First-principles data

K2TlGdO4 (space group R-3m, rhombohedral) / DFT (r2SCAN) / cell volume per atom: 16 A^3/atom
baddeleyite-type niobium oxynitride (space group P21/c, monoclinic) / hybrid DFT (HSE06) / E_form: -1.8 eV/atom
Rb6SrS4 (space group P63mc) / DFT (r2SCAN) / cell volume per atom: 37 A^3/atom
tantalum ditelluride (TaTe2) (space group R3m, rhombohedral) / r²SCAN+rVV10 / ρ: 8.76 g cm⁻³ / electronic density of states at the Fermi level N(EF): 0.46 per eV per atom [expt.: TaTe2 (C2/m): density 9.4 g/cm³]
BaZnBi2 (space group I4/mmm) / DFT (r2SCAN) / E_form: -0.6 eV/atom
NaF2 (space group P-1) / r²SCAN+rVV10 / E_form: -2.0 eV/atom
La2I3 (space group R-3m, rhombohedral) / DFT (PBE) / net magnetic moment μ: 0.2 μ_B/atom
Fe2MoAl (space group Fm-3m, cubic) / DFT (r2SCAN) / net magnetic moment μ: 0.0 μ_B/atom
WNi2Ir4Ga (space group P4/mmm, tetragonal) / DFT (r2SCAN) / bulk modulus B: 294 GPa
Pb2SnF6 (space group P3, trigonal) / DFT (r2SCAN) / E_form: -2.5 eV/atom
Y2CBr2 (space group P3m1, trigonal) / r²SCAN+rVV10 / ρ: 4.92 g cm⁻³ / decomposition energy (negative if stable): 29 meV/atom / cohesive energy: 5.40 eV/atom
CeMg8Al (space group C2/m, monoclinic) / DFT (PBE) / cell volume per atom: 23 A^3/atom
Mg2Ag3 (space group C2/m, monoclinic) / DFT (r2SCAN) / cell volume per atom: 18 A^3/atom
hexagonal antiperovskite Ba3SbN / r²SCAN+rVV10 / shear modulus: 16 GPa / modulus of elasticity: 42 GPa
V2F5 (space group P-1, triclinic) / r²SCAN+U / E_form: -3.1 eV/atom
LaIr2Si2 (space group I4/mmm, tetragonal) / the RPA on formation and cohesion (on PBEsol's orbitals) / E_f (RPA): -1.03 eV/atom